Computed values

crystal  symmetry  case  method  energy of the lowest plasmon for the best-conducting or the mean polarisation [eV]
CaBi2  Cmcm  -  r2SCAN, for the best-conducting or the mean polarisation  12.78
CdMg2  #139  wavelength: 633, thickness: 10  PBEsol, for the best-conducting or the mean polarisation  8.97
Ta2Si2CN4  #164  -  r2SCAN+rVV10, for the best-conducting or the mean polarisation  1.95
Ti2CF2  P-3m1  wavelength: 633, thickness: 10  PBEsol, for the best-conducting or the mean polarisation  10.42